{"compound": "O₂Pd", "space_group": "P3̄m1", "method": "r2SCAN+U", "volume [Å³ per atom]": 11.8}
{"compound": "GeMgN₅Sc₃", "space_group": "P3m1", "method": "DFT-r2SCAN", "calculated band gap [eV]": 0.43}
{"compound": "La4Sb3As", "space_group": "Pm-3m", "system": "(110) surface", "method": "r2SCAN+rVV10", "surface energy [J/m²]": 0.97}
{"compound": "CuNiV₂", "space_group": "I4/mmm", "method": "DFT-r2SCAN", "largest atomic moment [μB]": 0.85, "magnetisation [T]": 0.00, "size of the spin polarisation at Fermi level [%]": 0.00, "lead of parallel spins over the best other order [meV per magnetic atom]": -16}
{"compound": "BiMnO₃", "space_group": "Pc", "method": "r2SCAN+U", "formation energy [eV per atom]": -1.68}
{"compound": "AlFe₃", "space_group": "Pm3̄n", "system": "(310)-oriented surface", "method": "DFT-r2SCAN", "surface energy [J/m²]": 2.23}
{"compound": "C₂HfO₆", "space_group": "I4̄2d", "method": "r2SCAN+rVV10", "volume [Å³ per atom]": 13.0}
{"compound": "LaAl", "space_group": "Pm-3m", "method": "DFT-r2SCAN", "magnetic moment [μB per atom]": 0.00}